DFT (PBEsol) gives Sc$_{2}$AlInN$_{4}$ (Pm) a transverse sound velocity v$_{t}$ of the polycrystalline aggregate of 3.346 km s⁻¹ and a θ$_{D}$^el of 471.0 K. DFT (r2SCAN) gives NbW2Rh3Al6 (Cmmm) a transverse sound velocity v$_{t}$ of the polycrystalline aggregate of 2.945 km s⁻¹ and a θ$_{D}$^el of 402.8 K. PET-OMat-S (machine-learned potential) gives Nb$_{4}$VTl (Amm2) a transverse sound velocity v$_{t}$ of the polycrystalline aggregate of 2.187 km s⁻¹ and a θ$_{D}$^el of 278.6 K. EAM (force field) gives Co$_{2}$NiPd$_{5}$ (P2/m) a transverse sound velocity v$_{t}$ of the polycrystalline aggregate of 2.315 km s⁻¹ and a θ$_{D}$^el of 324.9 K. DFT (PBEsol) predicts that Ti3AlP (Cmcm) has a transverse sound velocity v$_{t}$ of the polycrystalline aggregate of 3.584 km s⁻¹ and a θ$_{D}$^el of 470.3 K. DFT (r2SCAN) predicts that Ca6SeTeS4 (C2) has a transverse sound velocity v$_{t}$ of the polycrystalline aggregate of 3.451 km s⁻¹ and a θ$_{D}$^el of 387.6 K. MACE-MPA-0 (machine-learned potential) predicts that TaNb5 (F-43m) has a transverse sound velocity v$_{t}$ of the polycrystalline aggregate of 2.070 km s⁻¹ and a θ$_{D}$^el of 261.9 K. PET-OMat-S (machine-learned potential) predicts that MoCo$_{3}$SiGe$_{3}$ (P1) has a transverse sound velocity v$_{t}$ of the polycrystalline aggregate of 2.905 km s⁻¹ and a θ$_{D}$^el of 409.0 K. MACE-MPA-0 (machine-learned potential) gives Cu$_{4}$In$_{2}$SnBi (Pmm2) a transverse sound velocity v$_{t}$ of the polycrystalline aggregate of 1.506 km s⁻¹ and a θ$_{D}$^el of 186.5 K. hybrid DFT (HSE06) predicts that W3Ta2MoAl2 (Pm) has a transverse sound velocity v$_{t}$ of the polycrystalline aggregate of 3.052 km s⁻¹ and a θ$_{D}$^el of 402.8 K. MACE-MPA-0 (machine-learned potential) gives CoRuCu$_{16}$ (C2/m) a transverse sound velocity v$_{t}$ of the polycrystalline aggregate of 2.372 km s⁻¹ and a θ$_{D}$^el of 345.0 K. MACE-MPA-0 (machine-learned potential) gives Ag4ZnCdAl2Te8 (C2) a transverse sound velocity v$_{t}$ of the polycrystalline aggregate of 1.515 km s⁻¹ and a θ$_{D}$^el of 158.8 K. DFT (r2SCAN) gives Ag$_{3}$RhPt$_{5}$ (Fmm2) a transverse sound velocity v$_{t}$ of the polycrystalline aggregate of 1.913 km s⁻¹ and a θ$_{D}$^el of 256.2 K. EAM (force field) predicts that FeCo$_{4}$Pd$_{3}$Pt$_{2}$ (Pmmm) has a transverse sound velocity v$_{t}$ of the polycrystalline aggregate of 2.239 km s⁻¹ and a θ$_{D}$^el of 318.7 K. PET-MAD-S 1.6 (machine-learned potential) gives Nb$_{3}$V$_{3}$Mo$_{6}$Si$_{4}$ (P1) a transverse sound velocity v$_{t}$ of the polycrystalline aggregate of 3.935 km s⁻¹ and a θ$_{D}$^el of 531.6 K. MACE-MPA-0 (machine-learned potential) gives PtAl3InGa (I212121) a transverse sound velocity v$_{t}$ of the polycrystalline aggregate of 2.143 km s⁻¹ and a θ$_{D}$^el of 266.4 K.